DFT results

We ran GGA-PBEsol on La5BaS8 (I-4) and found that its lowest Γ-point phonon frequency excluding acoustic modes (imaginary reported as negative) is 71.78 cm⁻¹.

When Al2In (P-3m1) (-3% isotropic strain within the (0001) plane) is calculated with PET-MAD-S 1.6 (machine-learned potential), the lowest Γ-point phonon frequency excluding acoustic modes (imaginary reported as negative) is 44.86 cm⁻¹.

We ran MACE-MPA-0 (machine-learned potential) on Ti3Ta2C2N3 (P3m1) and found that its lowest Γ-point phonon frequency excluding acoustic modes (imaginary reported as negative) is 31.94 cm⁻¹.

We ran GGA-PBEsol on ZrHf3O8 (P-4m2) (-1% isotropic strain within the (110) plane) and found that its lowest Γ-point phonon frequency excluding acoustic modes (imaginary reported as negative) is 47.38 cm⁻¹, its ⟨ε∞⟩ is 5.273 and its polarization-averaged long-wavelength refractive index is 2.296.

When Co3Fe2Mn (C2/m) is calculated with MACE-MPA-0 (machine-learned potential), the lowest Γ-point phonon frequency excluding acoustic modes (imaginary reported as negative) is 104.1 cm⁻¹.

When SnCd2GeP4 (Ama2) is calculated with MACE-MPA-0 (machine-learned potential), the lowest Γ-point phonon frequency excluding acoustic modes (imaginary reported as negative) is 29.53 cm⁻¹.

We ran CHGNet 0.3.0 (machine-learned potential) on Ti2Ba3O3S4 (P6_3) and found that its lowest Γ-point phonon frequency excluding acoustic modes (imaginary reported as negative) is 43.39 cm⁻¹.

We ran GGA-PBEsol on Ti2MnPt2CuGa2 (P-4m2) and found that its lowest Γ-point phonon frequency excluding acoustic modes (imaginary reported as negative) is 78.82 cm⁻¹.

We ran GGA-PBEsol on B2PAs (P3m1) (+1.2% isotropic strain within the (0001) plane) and found that its lowest Γ-point phonon frequency excluding acoustic modes (imaginary reported as negative) is 168.4 cm⁻¹, its ⟨ε∞⟩ is 9.522, its polarization-averaged long-wavelength refractive index is 3.086 and its birefringence Δn (ne − no) is 0.083.

When Ga2In3BAs6 (P3m1) is calculated with GFN1-xTB (tight binding), the lowest Γ-point phonon frequency excluding acoustic modes (imaginary reported as negative) is -34.16 cm⁻¹.

We ran PET-OMat-S+D3(BJ) (machine-learned potential) on C6H10O3 (P32) and found that its lowest Γ-point phonon frequency excluding acoustic modes (imaginary reported as negative) is -33.39 cm⁻¹.

We ran PET-OMat-S (machine-learned potential) on FeTa2Si2 (P4/mbm) and found that its lowest Γ-point phonon frequency excluding acoustic modes (imaginary reported as negative) is 83.95 cm⁻¹.